When La2RuY [Pnma] is calculated with r²SCAN, the absorption of a small sphere in water (400 to 700 nm) is 14 μm²/μm³ and the absorption of a small sphere in water (700 to 1350 nm) is 5.0 μm²/μm³.
We ran r²SCAN on MgPtSi [Pnma] and found that its absorption of a small sphere in water (400 to 700 nm) is 22 μm²/μm³ and its absorption of a small sphere in water (700 to 1350 nm) is 4.9 μm²/μm³.
When Ti3Se2S4 [P3m1] is calculated with r2SCAN+rVV10, the absorption of a small sphere in water (400 to 700 nm) is 16 μm²/μm³ and the absorption of a small sphere in water (700 to 1350 nm) is 3.4 μm²/μm³.
When K2Au3 [Immm] is calculated with r²SCAN, the absorption of a small sphere in water (400 to 700 nm) is 22 μm²/μm³ and the absorption of a small sphere in water (700 to 1350 nm) is 10 μm²/μm³.
We ran r²SCAN on AgAu3In4Sr2 [P-4m2] and found that its absorption of a small sphere in water (400 to 700 nm) is 29 μm²/μm³ and its absorption of a small sphere in water (700 to 1350 nm) is 5.3 μm²/μm³.
When MgZr [P-3m1] is calculated with r²SCAN, the absorption of a small sphere in water (400 to 700 nm) is 14 μm²/μm³ and the absorption of a small sphere in water (700 to 1350 nm) is 4.0 μm²/μm³.
We ran r²SCAN on AgNiPt2 [R-3m] and found that its absorption of a small sphere in water (400 to 700 nm) is 18 μm²/μm³ and its absorption of a small sphere in water (700 to 1350 nm) is 3.5 μm²/μm³.
When Cu2Pd3Sn [Cmmm] is calculated with r²SCAN, the absorption of a small sphere in water (400 to 700 nm) is 23 μm²/μm³ and the absorption of a small sphere in water (700 to 1350 nm) is 5.2 μm²/μm³.
We ran r²SCAN on Fe3MgRh4 [R-3m] and found that its absorption of a small sphere in water (400 to 700 nm) is 9.8 μm²/μm³ and its absorption of a small sphere in water (700 to 1350 nm) is 3.0 μm²/μm³.
When AlSr [P63/mmc] is calculated with r2SCAN+rVV10, the absorption of a small sphere in water (400 to 700 nm) is 31 μm²/μm³ and the absorption of a small sphere in water (700 to 1350 nm) is 7.4 μm²/μm³.
We ran r²SCAN on Al2AuCaZn [Imm2] and found that its absorption of a small sphere in water (400 to 700 nm) is 19 μm²/μm³ and its absorption of a small sphere in water (700 to 1350 nm) is 5.2 μm²/μm³.
When CuTaTe2 [P21/m] is calculated with r²SCAN, the absorption of a small sphere in water (400 to 700 nm) is 7.7 μm²/μm³ and the absorption of a small sphere in water (700 to 1350 nm) is 4.0 μm²/μm³.